DFT results

crystal; symmetry; system; functional; remark; result
K5H4F; Immm; (100) surface, 5.9 Å film; HISS; -; calculated band gap 3.74 eV
monoclinic As2Nb7P6Ta; Cm; neutral missing P atom (V_P) (site 1 of 6), 32-atom simulation cell; r²SCAN; -; density of states N(E) averaged over approximately E_F ± 0.4 eV 0.330 states/eV per atom
rhombohedral Ca2CuMg2; R-3m; -; r²SCAN; -; E_f -0.04 eV atom⁻¹
SrMg2Ag2Sn2; R-3m; neutral Mg-on-Sr antisite, 28-atom cell; GGA-PBEsol; -; "avg. 1NN radial relaxation around the defect (+ outward, − inward) -0.022 Å; maximum displacement of a host atom from its unrelaxed position 0.451 Å"
HfIn2; Cmmm; (010) surface, 13.5 Å film; GGA-PBEsol; -; E_surf 1.27 J m-2
Zn5Se3Te2; R3m; (11-20) surface, 8.2 Å film; HSEsol; -; IP 6.03 eV
Zn2SnGeAs4; I-4; -; HSE; -; E_f -0.25 eV atom⁻¹
tetragonal AsCo2GaNb2; I-42d; -; HSE; -; mean atomic volume 14.9 Å³ per atom
AgAuGaSc; -; film, in (110) orientation,, thickness t ≈ 9 Å; DFT-LDA; -; E_vac − E_F 4.37 eV
BaAu2InSn; I-4m2; (100) surface, 9.3 Å film; r²SCAN; -; calculated band gap 0.00 eV
Co3PtNi2; I41/amd; (001) surface, 5.3 Å film; LDA+SOC; -; "density of states N(E) averaged over approximately E_F ± 0.2 eV 1.802 states/eV per atom; maximum spin magnetic moment on a single atom 1.814 μB; maximum magnitude of the site-projected orbital moment 0.100 μB"
tetragonal CSi2; I4_1/amd; Ge replacing C (Ge_C), 1 in every 10 substituted; r²SCAN; -; "lattice constant a 3.374 Å; unit-cell edge length c 14.52 Å; average of the 4 shortest interatomic distances from the doping site 2.315 Å; atomic volume change ΔΩ/Ω_0 5.209 %"
ZrPt2Ag; I4/mmm; Ga substituting for Pt, 1 in 16; r2SCAN+SOC; doubtful: it includes the strain energy of another functional's geometry; substitutional energy 1.14 eV
Ti2Pt9Zn; P4/mmm; neutral Pt vacancy (site 2 of 4), 24-atom cell, from the pure elements; GGA-PBEsol; -; formation energy E_f 2.20 eV
tetragonal ordered Mg0.4Zn0.6Se(100) slab; I-4m2; 6.1 Å thin film; r²SCAN; -; E_surf 0.50 J m-2
stannite Cu2HgSiTe4; -; Br replacing Te (Br_Te), 1 in every 16 substituted; r²SCAN; -; "lattice constant a 6.251 Å; unit-cell edge length c 11.70 Å; average of the 4 shortest interatomic distances from the doping site 3.085 Å; atomic volume change ΔΩ/Ω_0 1.963 %"
trigonal ordered AlP0.5As0.5; P3m1; neutral As self-interstitial (As_i), 64-atom simulation cell; GGA-PBEsol; doubtful; "net spin magnetisation per cell 0.104 μB; maximum spin magnetic moment on a single atom 0.015 μB"
HgZnSeTe; Pmn21; -; MACE-MPA-0 (machine-learned potential); -; "Hill-averaged shear modulus G_H 16.64 GPa; polycrystalline Young's modulus (Hill) 43.93 GPa; VRH Poisson's ratio 0.321; longitudinal wave speed c_L in a polycrystal 3.094 km s⁻¹; polycrystalline transverse sound velocity 1.590 km s⁻¹; Debye temperature derived from elastic moduli 171.0 K"
monoclinic Mg6SSeTe4; Cm; -; r²SCAN; -; mean atomic volume 30.2 Å³ per atom
CuGa2Te4; -; film, in (101) orientation,, thickness ≈ 10 Å, indices referred to the ordered cell, Se substituted for the outermost Te; GGA-PBEsol; -; E_vac − E_F 5.33 eV
monoclinic AlGaN4Zn3; Cc; neutral missing Ga atom (V_Ga), 36-atom simulation cell; r2SCAN+rVV10; -; "calculated maximum gap around the Fermi energy 0.464 eV; calculated gap between the highest occupied and lowest unoccupied levels 0.247 eV"
monoclinic CaGaI3(110) slab; C2/m; 6.5 Å thin film; HSE; -; calculated lowest direct band-gap energy E_dir 3.935 eV
VNiGa; I4mm; (110) surface, 3.8 Å film; r²SCAN; -; E_surf 1.89 J m-2
Ca3SnF2; Cmcm; Cd substituting for Ca (4-fold site), 1 in 12; HSEsol; -; "calculated maximum gap around the Fermi energy 0.801 eV; calculated gap between the highest occupied and lowest unoccupied levels 0.801 eV"